First-principles data

With RPA@r²SCAN, we obtain for zirconium aluminum boride (ZrAl2B6) in R-3m a ΔH_mix relative to ZrB2 (P6/mmm) and AlB2 (P6/mmm) of 97.65 meV/atom.